DFT results

## hexagonal Ca₃ZnAl₃Ge₂ (space group P6̄2m)
HSE06 results
calculated E_gap: 0.00 eV